- unsupported 4-cation-layer (100) slab cleaved from ferroelectric o-Hf0.5Zr0.5O2 (Pca21), polar axis c, Hf and Zr in alternate planes, with 2 H2O taken up on each face per 26 Å² cell: HSE06 on r2SCAN+rVV10 geometries (remark: not checked against measurements; sensitive to the arrangement of H; the k-mesh can miss a band edge) EA (bulk band edge, positive polar face) 1.19 eV, depth of the bulk conduction band minimum below the vacuum level of the negative polar face 1.49 eV
- bare RuAl(110) surface, O atom (bonded to Al and 2 Ru of the surface) of adsorbed atomic O, coverage 1.00 per nm²: RPBE ΔSCF on r2SCAN+rVV10 geometries (remark: not checked against measurements) ΔBE(O 1s) vs. O bonded to 2 H in gas-phase H2O, after adding the work function Φ of the adsorbate-free surface -5.42 eV
- bare Ru(0001) slab, reaction [C2H5S]* + Ru(EtCp)2 → EtCp* + [C2H5S]Ru(EtCp) (Ru(EtCp)2 = bis(ethylcyclopentadienyl)ruthenium) at a full inhibitor layer of ethanethiol (bound by EtSH → C2H5S* + ½ H2; 6.3 per nm²), 1.57 nm² cell, gas at 10 Pa: transition-state theory on optB88-vdW//r2SCAN+rVV10 (remark: not checked against measurements; a structure isn't fully relaxed; an inhibitor lifts off the surface, over an unknown barrier; from a constrained structure, not a true saddle; with estimated vibrations) log10(k/s⁻¹) from the adsorbed state at 250 °C -38.1
- the gas-phase ion-pair formation e⁻ + HfCl(OMe) → Hf(OMe)⁺ + Cl⁻ + e⁻: B2GP-PLYP-D3(BJ)//ωB97X-D3(BJ) (remark: not checked against measurements; the spin-orbit correction may lower a closed shell slightly too much) thermochemical reaction threshold ΔE(0 K) 7.81 eV
- single Pd atom on unsupported 1H-phase MoTe2 monolayer with one substitutional O at an upper-face Te site, where it lands from above: r2SCAN+rVV10 (remark: this method missed its lab check) atom height above the monolayer mid-plane 2.82 Å
- bare Cu(111) slab, reaction NMe3 → C3H8N* + H* (by C-H scission; NMe3 = trimethylamine), 0.88 nm² cell: RPBE//r2SCAN+rVV10 (remark: not checked against measurements) reaction energy with the products still adsorbed and the surface annealed, referenced to the separated reactants 1.33 eV
- acid dissociation [TiO(C2H4O2)(H2O)4]²⁺ ⇌ [TiO(C2H3O2)(H2O)4]⁺ + H⁺ in water, ligand, in any protonation state: acetate: r2SCAN-D4/SMD//B3LYP-D4 with no outer waters and a literature proton hydration energy (remark: the same calculation in ωB97M-V/SMD missed its lab check; the method's mean absolute error on like measurements is 4.0 log units) pKa (25 °C) -7.8
- amorphous InGaZnO4 of low density (5.24 g/cm³), In atom (bonded to 5 O at 2.07 to 2.29 Å), defect-free, quenched sample 5: r2SCAN with semicore states (remark: such values missed their lab check, which had only other elements; a learned potential made the glass) ¹¹⁵In C_Q -184 MHz
- the gas-phase reaction GeCl2(SMe2) → GeCl2 + Me2S: ωB97M-V//PBE0-D3(BJ) (remark: not checked against measurements) ΔH_diss(298 K) of the bond 75.3 kJ/mol, reaction free energy at 298 K and 1 bar 30 kJ/mol, reaction free energy at 500 K and 1 bar -2 kJ/mol, reaction free energy at 700 K and 1 bar -33 kJ/mol
- β-Ga2O3 (C2/m, No. 12), N dopant on an O site, threefold (two tetrahedral Ga neighbors) O site, charge -1: r2SCAN N-Ga bond length (2 nearest Ga atoms) 1.81 Å, N–Ga bond-stretching stiffness for each of the 2 Ga atoms closest to N 18.8 eV/Å², d(N–Ga) for the 3rd nearest Ga atom 1.85 Å, N–Ga stretching force constant for the 3rd nearest Ga atom 14.9 eV/Å²
- reaction MoO2Cl2(g) + 3 SiH4(g) → Mo(s) + SiCl2(g) + 2 SiH3OH(g) + 2 H2(g): ωB97M-V with measured sublimation enthalpies (remark: this method missed its lab check) change in enthalpy on reaction, ΔH, at 298 K -2.76 eV
- Ta3B2 (P4/mbm), (101) top surface, current along [010], single crystal with fully diffuse surfaces: r2SCAN + a Boltzmann size-effect model (remark: not checked against measurements; its bulk resistivity comes from a calculation that missed its lab check) 295 K resistivity of a 5 nm-thick film 34.4 μΩ-cm, 295 K resistivity of a 10 nm-thick film 23.3 μΩ-cm, 295 K resistivity of a 20 nm-thick film 17.1 μΩ-cm
- gas-phase protolysis Pt(MeCp)(CH3)3 + HI → Pt(MeCp)(CH3)2I + CH4: ωB97X-D3(BJ) reaction entropy change ΔS at 298 K and a pressure of 1 bar -21.7 J/(mol K), vibrational zero-point term in ΔrH 10.8 kJ/mol
- ZrO2 (Pca21), interstitial Co, with the pure elements as reservoirs: r2SCAN with HSE06 band edges (remark: a lower state may be missing; not checked against measurements) formation energy (EF = Eg/2) 2.53 eV, defect charge state q (EF at midgap) 1 e
- an isolated pair of neutral Sc and Ga atoms, lowest electronic state found: scalar-relativistic r2SCAN energy of the next electron configuration found above the lowest at 2.4 Å separation 0.09 eV
- TiSi2(001) (C54, bare) vs. SiO2 (amorphous, 4.1 OH/nm²), initial uptake of bis(2,4-dimethylpentadienyl)ruthenium with no inhibitor, precursor at 10 Pa: transition-state theory on r2SCAN+rVV10 (no better than guessing on published processes) (remark: this method missed its lab check on sticking probabilities; first steps on ideal surfaces, not a film's selectivity; one patch of a glass that a learned potential made; the slab has a lower form; this approach missed its lab check on selectivity; uptake on SiO2 is rough; uptake on TiSi2(001) may be too high) lg of the uptake rate on TiSi2(001) relative to that on SiO2, at 150 °C 9.6, lg of the uptake rate on TiSi2(001) relative to that on SiO2, at 250 °C 7.8, lg of the uptake rate on TiSi2(001) relative to that on SiO2, at 350 °C 7.3
- a-Al2O3 (7.2 OH/nm²), MoCl5 adsorbed on a full inhibitor layer of aniline (bound by aniline + OH* → C6H6N* + H2O; 4.5 per nm²), 1.11 nm² cell: transition-state theory on rev-vdW-DF2//r2SCAN+rVV10 (remark: not checked against measurements; one patch of a glass that a learned potential made; the slab has a lower form; with estimated vibrations) log10 k_des (k_des in s⁻¹) for desorption of the intact molecule at 250 °C 12.5
- amorphous multicomponent oxide with In, Ga and Zn cations in a mole ratio of 1:1:4, Zn atom (bonded to 4 O at 1.95 to 1.99 Å) (the higher in coupling of 2 such), defect-free, quenched sample 1: r2SCAN (remark: such values missed their lab check; a learned potential made the glass) ⁶⁷Zn C_Q 2.8 MHz, EFG tensor asymmetry 0.41
- Si3Ge (P-4m2) doped with tin to 3.8×10²⁰ cm⁻³ (3.12% of the germanium sites), ordered alloy, periodic array of neutral dopants, at the undoped r2SCAN lattice, no spin-orbit coupling: TASK on r2SCAN geometries (remark: not checked against measurements) free carriers per dopant in the host bands 0.00
- Al2O3-covered Al0.25Ga0.75N(0001), Al atom (bonded to 3 O at 1.73 to 1.79 Å; 1.9 Å from the defect's centre; 4.6 Å into the amorphous Al2O3 from the interface at the Ga face (0001) of Al0.25Ga0.75N) at an O vacancy (charge +1; spin moment 1 μB; 4.8 Å into the amorphous Al2O3 from the interface at the Ga face (0001) of Al0.25Ga0.75N) in a stack: HSE06 (remark: one small model of the interface; the glass has partly ordered; atoms move off their sites) IAO atomic charge of aluminum in the electronic ground state 1.14 e
- a-SiO2 (4.1 OH/nm²), reaction O-H* + MoCl5 → O-MoCl4* + HCl at a full inhibitor layer of butanoic acid (bound by nPrCOOH + OH* → C4H7O2* + H2O; 3.4 per nm²), 1.45 nm² cell: HSE06-D3(BJ)//r2SCAN+rVV10 (remark: not checked against measurements; one patch of a glass that a learned potential made; the slab has a lower form) reaction energy to the adsorbed products, relative to the separated reactants 1.19 eV
- interstitial H near the interface of SiO2 on the polar faces of 4H-SiC, 2.0 Å into the amorphous SiO2 from interface 2, the C face, (000-1), of 4H-SiC against SiO2, bonded to 1 O at charge +1, bonded to 1 C at charge -1, Fermi level at the VBM of 4H-SiC, against H2 molecules: r2SCAN (remark: one site in one model; not checked against measurements) formation energy, charge state +1 -0.36 eV
- reaction of Rh(CH2CHCH2)3(g) with 9 NH3(g) to give Rh(s), 9 HCN(g) and 33/2 H2(g): optB88-vdW//rev-vdW-DF2 (remark: this method missed its lab check, putting depositions too far uphill) electronic energy change of the reaction, ΔE 17.51 eV, ΔG at 200 °C with each gas at 1 bar 4.06 eV, ΔG at 300 °C with each gas at 1 bar 2.02 eV, ΔG at 400 °C with each gas at 1 bar -0.05 eV
- isolated neutral Ti–Pd diatomic system, lowest electronic state found, head-on collision, by centre-of-mass energy: scalar-relativistic ωB97M-V (remark: not checked against measurements) r_min(E = 1000 eV) 0.595 Å, r_min(E = 3000 eV) 0.4098 Å